Computed values

Formula	Symmetry	Functional	Result
monoclinic MoTa2O8	Cm	r2SCAN	mass density 6.39 g/cm3; energy above the lowest-energy combination of other phases 40 meV atom⁻¹; cohesive energy per atom 6.72 eV atom⁻¹
trigonal Y3B	P-31m	r2SCAN	mass density 4.43 g/cm3; energy above the lowest-energy combination of other phases 38 meV atom⁻¹; cohesive energy per atom 4.84 eV atom⁻¹; D(E_F) 0.71 per eV per atom